## Y8GaP3Se4 [R-3m], neutral P vacancy, 32-atom cell, from the pure elements
PET-OMAD-S (machine-learned potential) results
defect formation energy: 3.95 eV

## C15 PuRh2, neutral V_Pu, Pu-rich limit, 24-atom supercell
MS-PBEl results
remark: doubtful: it includes the strain energy of another functional's geometry
defect formation energy: 3.27 eV

## tetragonal LaCoIn5 intermetallic [P4/mmm], neutral In_Co, vs. pure elements, 28 atoms/cell
AM05 results
remark: doubtful: it includes the strain energy of another functional's geometry
defect formation energy: 0.71 eV

## rhombohedral scandium nickel bromide (Sc7NiBr12) [R-3], neutral V_Sc (next to 6 Br), vs. pure elements, 40 atoms/cell
HSE results
remark: doubtful: it includes the strain energy of another functional's geometry
defect formation energy: 1.35 eV

## monoclinic Ga5P4Sb [Cm], neutral V_Ga (site 5 of 5), vs. pure elements, 30 atoms/cell
DFT-LDA results
remark: doubtful: it includes the strain energy of another functional's geometry
defect formation energy: 3.98 eV

## monoclinic GaAl2PSb2 [Cm], neutral Sb_i, vs. pure elements, 30 atoms/cell
r²SCAN results
remark: doubtful
defect formation energy: 3.16 eV

## tetragonal strontium rhodium silver antimonide (Sr2Rh3AgSb4) [P-4m2], neutral Rh_Sb (site 2 of 3), vs. pure elements, 30 atoms/cell
HSE results
remark: doubtful: it includes the strain energy of another functional's geometry
defect formation energy: 1.70 eV

## tetragonal Na2BaSiSe4 [I-42m], neutral Se_Na, vs. pure elements, 32 atoms/cell
r²SCAN results
defect formation energy: 3.85 eV

## hexagonal Sc10Sb3As3 [P-62m], neutral Sc_Sb, vs. pure elements, 32 atoms/cell
r2SCAN+D3(BJ)+SOC results
remark: doubtful: it includes the strain energy of another functional's geometry
defect formation energy: 3.80 eV

## rhombohedral LaRh2NiGa4 intermetallic [R-3m], neutral Ga_Ni, vs. pure elements, 32 atoms/cell
HSE results
remark: doubtful: it includes the strain energy of another functional's geometry
defect formation energy: 1.79 eV

## hexagonal hafnium aluminum nitride (Hf3AlN2) [P63/mmc], neutral Al_Hf (6-fold site), vs. pure elements, 48 atoms/cell
PET-OMat-S (machine-learned potential) results
defect formation energy: 2.56 eV

## trigonal hafnium titanium tin sulfide (HfTiSnS6) [P3m1], neutral V_Hf, vs. pure elements, 36 atoms/cell
r2SCAN+D3(BJ) results
remark: doubtful
defect formation energy: 9.86 eV